Computed values

NbS2/1L-BiOBr by r2SCAN+rVV10 -> unrelaxed work of separation 0.231 J/m², spacing 3.322 Å, work function of the contact 6.280 eV, change of vacuum level on adding the sheet -0.128 eV
Ba2ZnO3(001) with a NbB(001) overlayer by r2SCAN+rVV10 -> shortest distance across 1.91 Å, interface dipole 1.53 eV
ZrCr2 on GaN(0001) by r2SCAN with HSE06 band edges (remark: this method failed its lab check) -> electron barrier 0.48 eV, hole barrier 2.67 eV
PtSn/AlGaN2(000-1) Schottky junction by r2SCAN with HSE06 band edges (remark: this method failed its lab check) -> electron barrier 2.55 eV, hole barrier 1.64 eV
BaSb2O6(10-12)/CuScO2(11-20) stack by r2SCAN+rVV10 with HSE06 band edges -> valence offset (film less substrate) -3.09 eV, conduction offset (film less substrate) -1.88 eV
ZrO2/crystalline W3HfN4 interface, with 7 interfacial O atoms per nm² by r2SCAN (remark: a learned potential made the glass; this method failed its lab check) -> effective work function 4.642 eV
ferroelectric orthorhombic ZrO2(100)/Si2N2O(110) stack by r2SCAN+rVV10 with HSE06 band edges -> valence offset (film less substrate) -1.34 eV, conduction offset (film less substrate) -2.49 eV
RhTe/Ge(100) Schottky junction by r2SCAN with HSE06 band edges (remark: this method failed its lab check) -> electron barrier 0.65 eV, hole barrier 0.00 eV
P21/m TiS3(001) on Fm-3m SrF2(111) by r2SCAN+rVV10 -> work of separation 0.30 J/m², shortest distance across 3.13 Å, interface dipole -0.01 eV
Hg impurity in Ag by r2SCAN -> slope of the stacking-fault energy -0.766 mJ/m² per at.%, stacking-fault energy of the pure metal 18.212 mJ/m², volume added per dissolved atom 4.005 Å³
ZrGe/6H-SiC(0001) Schottky junction by r2SCAN -> interface energy 1.91 J/m²
Al2O3/crystalline CdW interface, with 7 interfacial O atoms per nm² by r2SCAN (remark: a learned potential made the glass; this method failed its lab check) -> effective work function 4.856 eV
TaV2/4H-SiC(0001) Schottky junction by r2SCAN -> interface energy 0.37 J/m²
NiSi3P4(100) with a Lu2O3(100) overlayer by r2SCAN+rVV10 -> work of separation 1.53 J/m², shortest distance across 1.62 Å, interface dipole -0.55 eV
interface of BaxSr1−xHfO3 (x = 0.5) with BiScO3 on BaSnO3(001) by a dielectric-dependent hybrid+SOC (remark: this method failed a lab check: barrier for electrons) -> electron barrier from the first layer into the second -1.577 eV
cubic CdS(110)/SrMg2As2(10-11) stack by r2SCAN+rVV10 with HSE06 band edges -> valence offset (film less substrate) -1.09 eV, conduction offset (film less substrate) -0.84 eV
In0.8125Ga0.1875As0.4375P0.5625/InP on InP(001) by HSE06+SOC -> electron barrier from the first layer into the second 0.170 eV, hole barrier from the first layer into the second 0.226 eV, calculated first layer's gap 0.988 eV, calculated second layer's gap 1.384 eV
Zr5Ge3(0001) with a Sc5Si3(0001) overlayer by r2SCAN+rVV10 -> work of separation 3.77 J/m², shortest distance across 2.84 Å, contact potential 1.28 eV
fcc Co(100)/BaO(100) interface by r2SCAN+rVV10 with HSE06 band edges (remark: this method failed a lab check: a barrier's change between two metals on one substrate) -> electron barrier 0.77 eV, hole barrier 2.46 eV
ZrO2/largely disordered HfLa interface, with 2 interfacial O atoms per nm² by r2SCAN (remark: a learned potential made the glass; this method failed its lab check) -> effective work function 3.444 eV
Zr2Si on AlN(0001) by r2SCAN -> interface energy 1.90 J/m²
RhSi/GaP(100) Schottky junction by r2SCAN -> interface energy 1.47 J/m²
Nb3Pb/H-terminated diamond(110) Schottky junction by r2SCAN with HSE06 band edges (remark: this method failed its lab check) -> electron barrier 4.90 eV, hole barrier 0.40 eV
P63/mmc Ti2AlC(0001) on R-3c InF3(0001) by r2SCAN+rVV10 with HSE06 band edges (remark: this method failed a lab check: a barrier's change between two metals on one substrate) -> electron barrier 1.05 eV, hole barrier 5.39 eV